| formula | symmetry | functional | crystal density [g/cc] |
|---|---|---|---|
| monoclinic Rh2CoLi3O6 | C2/m | r2SCAN+U | 5.91 |